Computed values

r²SCAN+rVV10 predicts that the (116) surface of ZnGeAs2 (P-42c) has a surface energy σ of 0.88 J/m².
r2SCAN gives the (101) BCo2Ni surface (Pnma, #62) a surface energy σ of 2.53 J/m².
r2SCAN predicts that the (103) surface of TcAlGe (I4mm) (remark: may be polar) has a surface energy σ of 2.15 J/m².
r2SCAN gives the (01-13) NO5Sc6 surface (P-3m1, #164) a surface energy σ of 1.25 J/m².
r2SCAN gives the (101) AlAuS2 surface (I-42d, #122) a surface energy σ of 0.17 J/m².
PBEsol predicts that the (101) Ga4NiZn surface (P4/mmm, #123) (spin-restricted) (remark: perhaps lowered by a distortion) has a surface energy σ of 0.92 J/m².
r2SCAN gives the (110) Au2BaSb4Y2Zn surface (I-42d, #122) a surface energy σ of 0.60 J/m².
r2SCAN predicts that the (111) antifluorite dicalcium silicide surface has a surface energy σ of 0.55 J/m².
r²SCAN+rVV10 predicts that the (021) F11Ga3N2O2 surface (C2/m, #12) (remark: may be polar) has a surface energy σ of 0.55 J/m².
r2SCAN predicts that the (11-24) surface of NiAs-type MgSe (P63/mmc) has a surface energy σ of 0.61 J/m².
r2SCAN gives the (100) Be4Fe5RuSi6 surface (I4/mmm, #139) (spin-restricted) a surface energy σ of 1.95 J/m².
r²SCAN+rVV10 gives the (10-10) MgTe5Zn4 surface (P3m1, #156) a surface energy σ of 0.39 J/m².